First-principles data

According to r2SCAN, Co_Nb in niobium tetratelluride (NbTe4) [C2/c] (1 of 6 replaced) (remark: doubtful: it includes the strain energy of another functional's geometry) has an energy of substitution of 2.55 eV.

According to r2SCAN, Au substituting for Ag (site 2 of 2) in MgAg6Bi [P-6m2] (1 in 18) has an energy of substitution of -0.34 eV.

At the HSE06 level, Sb_W (site 3 of 3) in W3V2C2N3 [P3m1] (1 of 12 replaced) shows an energy of substitution of 6.37 eV.

At the r2SCAN level, Ag_Zn in Y-Zn-Al compound Y2ZnAl [Fm-3m] (1 of 8 replaced) shows an energy of substitution of 0.20 eV.

According to PET-OMat-S+D3(BJ) (machine-learned potential), Sb_Se (site 4 of 6) in Sn4ZrS4Se6 [P3m1] (1 of 18 replaced) has an energy of substitution of 1.49 eV.

According to SOGGA, Sb_P in Sr4PSe2 [P2_1/m] (1 of 4 replaced) (remark: doubtful: it includes the strain energy of another functional's geometry) has an energy of substitution of -0.09 eV.

At the r2SCAN+rVV10 level, Si_Sb in K4Cu2SbBi [Amm2] (1 of 4 replaced) (remark: doubtful: it includes the strain energy of another functional's geometry) shows an energy of substitution of 2.04 eV.

At the MACE-MPA-0 (machine-learned potential) level, Ag substituting for Si in ZrSiO4 [I41/amd] (1 in 6) shows an energy of substitution of 11.68 eV.

At the r2SCAN level, Mn substituting for Rh in RhCo7 [Fm-3m] (1 in 4) shows an energy of substitution of -0.19 eV.

At the r2SCAN level, Li_Mo in Cr3Si-type PtMo3 (1 of 24 replaced) shows an energy of substitution of 0.66 eV.

At the PET-MAD-S 1.6 (machine-learned potential) level, In_Sn in Cu-Sn-Bi compound Cu3Sn2Bi [P6_3/mmc] (1 of 12 replaced) shows an energy of substitution of -0.07 eV.

At the HSE06 level, Sb_Zn (site 2 of 6) in Zn6MgSe5Te2 [R3m] (1 of 18 replaced) shows an energy of substitution of 2.88 eV.

According to r2SCAN+SOC, Ag substituting for Al (next to 3 C) in Al8C3N4 [R-3m] (1 in 24) (remark: doubtful: it includes the strain energy of another functional's geometry) has an energy of substitution of 5.75 eV.

At the r2SCAN+rVV10 level, Ti_Cr (site 2 of 2) in magnesium chromium sulfide MgCr4S8 [R-3m] (1 of 8 replaced) shows an energy of substitution of -2.10 eV.

At the r2SCAN+rVV10 level, Co_Ni (site 1 of 4) in Ni4Ti4Ge3Si5 [Pm] (1 of 8 replaced) shows an energy of substitution of 0.26 eV.

At the HSE06 level, Cd_Ag in Sc-Ag-Al compound Sc2AgAl2 [P4/mbm] (1 of 6 replaced) shows an energy of substitution of -0.06 eV.